Calculated properties

We ran DFT-PBEsol on strontium phosphide (Sr₂P) (space group Fd-3m) and found that its νH is 0.280, its longitudinal sound speed in the polycrystalline material is 3.447 km/s, its transverse acoustic velocity vT in polycrystalline form is 1.905 km/s and its Debye temperature ΘD from the average sound velocity is 184.4 K.

We ran DFT-r2SCAN on the point defect P_Sb (6-fold site) in a sheet of ordered BiSbS₁.₅Se₁.₅ (sublattice concentration 1/12) (remark: doubtful: it includes the strain energy of another functional's geometry) and found that its energy of substitution is 0.70 eV.